Crystal, Symmetry, Method, Remark, Energy of formation [eV/atom]
Hg5S3Te2, "Imm2, orthorhombic", BEEF-vdW, -, 0.0
KLiAgVTe4, I-4, HSE, -, -0.5
Ag6TeS6, R-3m, SevenNet-0 (machine-learned potential), -, 0.0
Sn5Si, "P-62m, hexagonal", HSE, -, 0.3
Cs2GaCl5, "I4mm, tetragonal", AM05, -, -1.6
BaSbBiO6, P312, HSE, -, -1.6
SrScZn4, "Pmmm, orthorhombic", PET-OMat-S (machine-learned potential), -, -0.2
ZnIn2SSe3, "P1, triclinic", WC, doubtful: it includes the strain energy of another functional's geometry, -0.6